DFT results

We ran r²SCAN on vacancy-mediated Be diffusion in Al3Sc (Pm-3m, no. 221) (Al-site substitutional–vacancy pair, vacancy also on the Al site) and found that its Bader charge of Be in the lowest-energy configuration is -0.02 e, its magnetic moment of Be in the lowest-energy state is 0 Bohr magnetons, its ΔV_rel (ground state) is -6.2 Å³, its d_min(Be-Al) in the lowest-energy configuration is 2.83 angstrom and its d_min(Be-Sc) in the lowest-energy configuration is 2.86 angstrom. We ran r²SCAN on Ti_{Al}-Be_{Al} in AlN (charge 0, atom: Be with 4 N at 1.80 to 1.93 Å, part of the defect) and found that its ground-state q_Bader(Be) is 1.70 e. When Be_{i} in TiSi (Pnma, no. 62) is calculated with r²SCAN, the Bader charge on Be is 0.93 e, the magnetic moment on the Be atom is 0 Bohr magnetons, the V_rel is 7.8 Å³, the d_min(Be-Ti) is 2.23 angstrom and the d_min(Be-Si) is 2.23 angstrom.